Compound; Symmetry; Method; Remark; Total magnetic moment per atom [μ_B/atom]
CuNi8Rh15O32; #8; r²SCAN+U; the magnetic order is undecided; 0.04